Simulation summary

gaseous Zn(CH2Ph)Cl, name: (benzyl)chlorozinc by ωB97M-V//ωB97X-D3(BJ) (remark: not checked against measurements) -> IE_ad 8.17 eV, AEA 0.53 eV, vertical photodetachment energy of the anion 1.60 eV
gaseous MoH(CO)4, name: tetracarbonylhydridomolybdenum by ωB97M-V//ωB97X-D3(BJ) (remark: not checked against measurements) -> IE_ad 7.12 eV, vertical EA 1.91 eV, AEA 2.79 eV, vertical photodetachment energy of the anion 3.15 eV
gaseous NbO, name: niobium monoxide by ωB97M-V//ωB97X-D3(BJ) -> IE_ad 6.98 eV
gaseous MnOBr2, name: dibromooxomanganese by ωB97M-V//ωB97X-D3(BJ) (remark: not checked against measurements) -> adiabatic IE with rearrangement upon ionization 9.69 eV, vertical EA 3.17 eV
gaseous TiCl, name: titanium monochloride by CCSD(T)//ωB97X-D3(BJ) (remark: not checked against measurements) -> IE_ad 7.00 eV, vertical EA 1.24 eV, AEA 1.29 eV, vertical photodetachment energy of the anion 1.35 eV
gaseous NiI, name: nickel monoiodide by CCSD(T)//ωB97X-D3(BJ) (remark: not checked against measurements; includes a large, rough spin-orbit shift; a ground state's spin is unsure) -> IE_ad 8.66 eV
gaseous Ni(CO)3, name: tricarbonylnickel by r²SCAN-D4//ωB97X-D3(BJ) (remark: the double hybrid and the other functionals disagree) -> IE_ad 8.65 eV
gaseous BMe2(NMe2), name: (dimethylamino)dimethylborane by ωB97M-V//ωB97X-D3(BJ) (remark: not checked against measurements) -> IE_ad 8.38 eV